DFT results

Calculations on Ru₂ZrN in Cmmm with rMS-RPBEl yield a formation energy per atom of -0.12 eV/atom. Calculations on ordered Sn₀.₅Si₀.₅O₂ in P6₃ with r2SCAN yield a formation energy per atom of -2.19 eV/atom. With r2SCAN+D3(BJ), we obtain for SrS₂ in Immm a formation energy per atom of -1.68 eV/atom. With AM05, we obtain for Cs2AgScBr6 in Fm-3m (remark: doubtful: it includes the strain energy of another functional's geometry) a formation energy per atom of -1.54 eV/atom. With HSE06, we obtain for WNbCSi in Pmm2 (remark: doubtful: it includes the strain energy of another functional's geometry) a formation energy per atom of -0.07 eV/atom. With LDA, we obtain for CaY₄Se₇ in Cm a formation energy per atom of -1.96 eV/atom. With WC, we obtain for Hg₃SSe₂ in P3m1 a formation energy per atom of -0.31 eV/atom. Calculations on Hf₂ZrTa₃Cr₆ in Cmmm with PET-OMat-S (machine-learned potential) yield a formation energy per atom of 0.10 eV/atom.